α-tungsten diphosphide
functional: r2SCAN
electrical resistivity at 300 K: 49.9 uOhm cm

hcp iridium (#194)
functional: PBEsol
theoretical energy gap: 0.00 eV
measured: Ir (phase not stated): band gap = 0 eV (metallic, no gap)

CoNiRh₂ (#119), lattice fixed to that of CoRh₂Pt
functional: rMS-RPBEl
density of electronic states g(E) within roughly 0.2 eV on either side of the Fermi level: 1.326 states/eV per atom
average Fermi velocity: 2.232 10⁵ m/s
spin polarization near EF: -12.65 %
maximum atom-resolved spin moment: 2.195 μ_B

AlNaO₆Sn₂ (#146)
functional: PBEsol
hole effective mass (harmonic mean over directions): 3.076 m₀
Hill-averaged shear modulus GH: 83.82 GPa
VRH Young's modulus: 212.7 GPa
single-crystal elastic constant C11: 276.1 GPa
single-crystal elastic constant C12: 115.0 GPa
single-crystal elastic constant C13: 86.68 GPa